Computed values

Task: estimate the r2SCAN+D3(BJ) result for As4S3O (space group P1) (-3% biaxial strain in the (001) plane).
Answer: volume 21.5 Å³/atom

Task: estimate the PBEsol result for Ta2WMoN4 (space group Pmm2) (remark: without LO-TO splitting).
Answer: highest zone-center phonon frequency 605 cm-1

Task: estimate the G0W0+BSE result for ordered Sr0.5Ca0.5Br2 (space group Cmmm, no. 65) (with the lattice vectors of SrCaCl4).
Answer: binding energy of the lowest direct exciton 0.735 eV and refractive index at 589 nm with excitons 1.842

Task: estimate the HSE12s result for MgPb2I6 (space group C2/m) (+1.5% uniaxial strain along [010]).
Answer: computed smallest direct gap 3.343 eV